Formula & Functional & Remark & Result \\
\hline
amorphous Si69Al16Ti15 oxide & r²SCAN+rVV10 & a learned potential made the glass & average Born dynamical charge of aluminum 2.72 e; average Born dynamical charge of oxygen -1.72 e; average Born dynamical charge of silicon 3.31 e; average Born dynamical charge of titanium 3.88 e \\
amorphous 69.5In$_{2}$O$_{3}$-20.3ZnO-10.2WO$_{3}$ (mol%) & r²SCAN+rVV10 & a learned potential made the glass & average Born dynamical charge of indium 3.29 e; average Born dynamical charge of oxygen -2.16 e; average Born dynamical charge of tungsten 5.82 e; average Born dynamical charge of zinc 2.13 e \\
a-Al$_{0.5}$Hf$_{0.5}$O$_{1.317}$N$_{0.289}$ & r²SCAN+rVV10 & a learned potential made the glass & average Born dynamical charge of aluminum 2.88 e; average Born dynamical charge of hafnium 4.68 e; average Born dynamical charge of nitrogen -2.72 e; average Born dynamical charge of oxygen -2.27 e \\
amorphous Al36B25Si22Ge17 oxide & r²SCAN+rVV10 & a learned potential made the glass & average Born dynamical charge of aluminum 2.75 e; average Born dynamical charge of boron 2.18 e; average Born dynamical charge of germanium 3.19 e; average Born dynamical charge of oxygen -1.64 e; average Born dynamical charge of silicon 3.17 e \\
amorphous 47.8ZnO·41.1SnO$_{2}$·11.1In$_{2}$O$_{3}$ & r²SCAN+rVV10 & a learned potential made the glass & average Born dynamical charge of indium 3.28 e; average Born dynamical charge of oxygen -2.10 e; average Born dynamical charge of tin 4.03 e; average Born dynamical charge of zinc 2.19 e \\
a-Hf$_{0.7}$Si$_{0.3}$O$_{0.8}$N$_{0.8}$ & r²SCAN+rVV10 & a learned potential made the glass & average Born dynamical charge of hafnium 4.78 e; average Born dynamical charge of nitrogen -2.96 e; average Born dynamical charge of oxygen -2.48 e; average Born dynamical charge of silicon 3.40 e \\
a-Ge$_{25}$Sb$_{5}$Te$_{53}$S$_{17}$ & r²SCAN+rVV10 & a learned potential made the glass & average Born dynamical charge of germanium 2.31 e; average Born dynamical charge of sulfur -2.07 e; average Born dynamical charge of antimony 2.78 e; average Born dynamical charge of tellurium -0.68 e \\
a-Si$_{44}$Ge$_{19}$Te$_{37}$ & r²SCAN+rVV10 & a learned potential made the glass & average Born dynamical charge of germanium 0.94 e; average Born dynamical charge of silicon 0.67 e; average Born dynamical charge of tellurium -1.31 e \\
a-Ge$_{23}$Sb$_{23}$Se$_{29}$Te$_{25}$ & r²SCAN+rVV10 & a learned potential made the glass & average Born dynamical charge of germanium 2.16 e; average Born dynamical charge of antimony 2.61 e; average Born dynamical charge of selenium -2.25 e; average Born dynamical charge of tellurium -1.90 e \\
amorphous Ta84Al16 oxide & r²SCAN+rVV10 & a learned potential made the glass & average Born dynamical charge of aluminum 3.34 e; average Born dynamical charge of oxygen -2.37 e; average Born dynamical charge of tantalum 5.94 e \\
amorphous Ge17Ag5Se50S28 & r²SCAN+rVV10 & a learned potential made the glass & average Born dynamical charge of silver 0.88 e; average Born dynamical charge of germanium 2.53 e; average Born dynamical charge of sulfur -0.94 e; average Born dynamical charge of selenium -0.42 e \\
a-Si$_{0.62}$B$_{0.28}$Al$_{0.1}$O$_{0.525}$N$_{0.857}$ & r²SCAN+rVV10 & a learned potential made the glass & average Born dynamical charge of aluminum 2.71 e; average Born dynamical charge of boron 2.10 e; average Born dynamical charge of nitrogen -2.23 e; average Born dynamical charge of oxygen -1.90 e; average Born dynamical charge of silicon 3.28 e \\
amorphous 82.4HfO$_{2}$-13.5Al$_{2}$O$_{3}$-4.1Ta$_{2}$O$_{5}$ (mol%) & r²SCAN+rVV10 & a learned potential made the glass & average Born dynamical charge of aluminum 3.01 e; average Born dynamical charge of hafnium 4.95 e; average Born dynamical charge of oxygen -2.38 e; average Born dynamical charge of tantalum 5.62 e \\
a-Si$_{30}$Te$_{50}$S$_{20}$ & r²SCAN+rVV10 & a learned potential made the glass & average Born dynamical charge of sulfur -1.59 e; average Born dynamical charge of silicon 2.07 e; average Born dynamical charge of tellurium -0.61 e \\
amorphous Si40Y32Al28 oxynitride with 13% N & r²SCAN+rVV10 & a learned potential made the glass & average Born dynamical charge of aluminum 2.75 e; average Born dynamical charge of nitrogen -2.28 e; average Born dynamical charge of oxygen -1.96 e; average Born dynamical charge of silicon 3.18 e; average Born dynamical charge of yttrium 3.64 e \\
amorphous In20Ge14Se50S16 & r²SCAN+rVV10 & a learned potential made the glass & average Born dynamical charge of germanium 2.58 e; average Born dynamical charge of indium 3.04 e; average Born dynamical charge of sulfur -1.70 e; average Born dynamical charge of selenium -1.38 e \\
amorphous 65ZnO-25GeO$_{2}$-10WO$_{3}$ (mol%) & r²SCAN+rVV10 & a learned potential made the glass & average Born dynamical charge of germanium 3.34 e; average Born dynamical charge of oxygen -1.91 e; average Born dynamical charge of tungsten 5.04 e; average Born dynamical charge of zinc 2.19 e \\
amorphous 62.9HfO$_{2}$-14.3Al$_{2}$O$_{3}$-14.9SiO$_{2}$-8TiO$_{2}$ (mol%) & r²SCAN+rVV10 & a learned potential made the glass & average Born dynamical charge of aluminum 3.03 e; average Born dynamical charge of hafnium 4.83 e; average Born dynamical charge of oxygen -2.23 e; average Born dynamical charge of silicon 3.52 e; average Born dynamical charge of titanium 4.52 e \\
amorphous Al68Ti20Si12 oxide & r²SCAN+rVV10 & a learned potential made the glass & average Born dynamical charge of aluminum 2.91 e; average Born dynamical charge of oxygen -1.97 e; average Born dynamical charge of silicon 3.39 e; average Born dynamical charge of titanium 4.31 e \\
amorphous Ge75Nb18Bi7 oxide & r²SCAN+rVV10 & a learned potential made the glass; the cells have voids & average Born dynamical charge of bismuth 3.36 e; average Born dynamical charge of germanium 3.49 e; average Born dynamical charge of niobium 5.18 e; average Born dynamical charge of oxygen -1.84 e \\
amorphous Si52Al30B10Ba8 oxide & r²SCAN+rVV10 & a learned potential made the glass & average Born dynamical charge of aluminum 2.71 e; average Born dynamical charge of boron 2.14 e; average Born dynamical charge of barium 2.60 e; average Born dynamical charge of oxygen -1.67 e; average Born dynamical charge of silicon 3.17 e \\
amorphous 69.4SiO$_{2}$-17.6Al$_{2}$O$_{3}$-12.9ZrO$_{2}$ (mol%) & r²SCAN+rVV10 & a learned potential made the glass; the cells have voids & average Born dynamical charge of aluminum 2.73 e; average Born dynamical charge of oxygen -1.73 e; average Born dynamical charge of silicon 3.23 e; average Born dynamical charge of zirconium 4.26 e \\
amorphous 67.1ZrO$_{2}$-17.3HfO$_{2}$-8.1Sc$_{2}$O$_{3}$-7.5Ta$_{2}$O$_{5}$ (mol%) & r²SCAN+rVV10 & a learned potential made the glass & average Born dynamical charge of hafnium 5.07 e; average Born dynamical charge of oxygen -2.57 e; average Born dynamical charge of scandium 3.89 e; average Born dynamical charge of tantalum 6.10 e; average Born dynamical charge of zirconium 5.22 e \\
amorphous 85.7HfO$_{2}$-14.3Nb$_{2}$O$_{5}$ (mol%) & r²SCAN+rVV10 & a learned potential made the glass & average Born dynamical charge of hafnium 5.11 e; average Born dynamical charge of niobium 5.80 e; average Born dynamical charge of oxygen -2.49 e \\
amorphous 79ZrO$_{2}$-13.3ZnO-2.6Nb$_{2}$O$_{5}$-5.1TeO$_{2}$ (mol%) & r²SCAN+rVV10 & a learned potential made the glass & average Born dynamical charge of niobium 5.79 e; average Born dynamical charge of oxygen -2.53 e; average Born dynamical charge of tellurium 4.28 e; average Born dynamical charge of zinc 2.29 e; average Born dynamical charge of zirconium 5.20 e \\
amorphous 29.9Al$_{2}$O$_{3}$-50.7ZnO-19.4In$_{2}$O$_{3}$ (mol%) & r²SCAN+rVV10 & a learned potential made the glass & average Born dynamical charge of aluminum 2.76 e; average Born dynamical charge of indium 3.15 e; average Born dynamical charge of oxygen -1.99 e; average Born dynamical charge of zinc 2.11 e \\
an amorphous solid of 27.4% PbO, 3.9% Bi2O3, 68.7% SiO2 by moles & r²SCAN+rVV10 & a learned potential made the glass & average Born dynamical charge of bismuth 3.54 e; average Born dynamical charge of oxygen -1.88 e; average Born dynamical charge of lead 2.71 e; average Born dynamical charge of silicon 3.34 e \\
amorphous Si66Ca34 oxynitride with 52% N & r²SCAN+rVV10 & a learned potential made the glass & average Born dynamical charge of calcium 2.40 e; average Born dynamical charge of nitrogen -2.30 e; average Born dynamical charge of oxygen -2.00 e; average Born dynamical charge of silicon 3.07 e \\
amorphous 45.4ZnO-30.9GeO$_{2}$-20.6WO$_{3}$-3.1In$_{2}$O$_{3}$ (mol%) & r²SCAN+rVV10 & a learned potential made the glass & average Born dynamical charge of germanium 3.48 e; average Born dynamical charge of indium 3.37 e; average Born dynamical charge of oxygen -1.87 e; average Born dynamical charge of tungsten 4.93 e; average Born dynamical charge of zinc 2.27 e \\
amorphous 43.9Ta$_{2}$O$_{5}$-56.1MgO (mol%) & r²SCAN+rVV10 & a learned potential made the glass & average Born dynamical charge of magnesium 2.31 e; average Born dynamical charge of oxygen -2.24 e; average Born dynamical charge of tantalum 5.56 e \\
a-Ge$_{25}$Si$_{11}$Se$_{64}$ & r²SCAN+rVV10 & a learned potential made the glass & average Born dynamical charge of germanium 2.23 e; average Born dynamical charge of selenium -1.26 e; average Born dynamical charge of silicon 2.32 e \\
amorphous 39TiO$_{2}$-37SiO$_{2}$-24HfO$_{2}$ (mol%) & r²SCAN+rVV10 & a learned potential made the glass & average Born dynamical charge of hafnium 4.96 e; average Born dynamical charge of oxygen -2.16 e; average Born dynamical charge of silicon 3.74 e; average Born dynamical charge of titanium 4.51 e \\